| Compound | Symmetry | Theory | Result |
|---|---|---|---|
| Y<sub>4</sub>Te<sub>2</sub>Br<sub>3</sub> | P-3m1 | optB86b-vdW | average volume per atom 29.0 Å^3/atom |
| yttrium molybdenum nitride YMoN<sub>2</sub> | P6<sub>3</sub>/mmc | r²SCAN | shear modulus G 64 GPa; Young's modulus E 177 GPa |
| Ag2SnTeSe2 | Cmc21 | r²SCAN+rVV10 | shear modulus G 11 GPa; Young's modulus E 30 GPa |
| thorium iridium platinum boride ThIrPt<sub>2</sub>B | P4mm | r²SCAN | magnetic moment 0.00 μB/atom |
| BaAs<sub>2</sub>P(100) slab | C2/m | r²SCAN | surface energy per unit area 0.50 J m⁻² |
| bismuth scandium telluride BiScTe<sub>3</sub> | R3m | HSE06+D3 | calculated band gap 0.74 eV |
| ordered CdTe<sub>0.25</sub>Se<sub>0.75</sub> | Pmm2 | r²SCAN | theoretical density 5.58 g cm⁻³; energy relative to competing phases 9 meV/atom; atomization energy per atom 2.47 eV per atom |
| MnPSe3 | R-3 | r²SCAN+rVV10 | enthalpy of formation -0.51 eV per atom |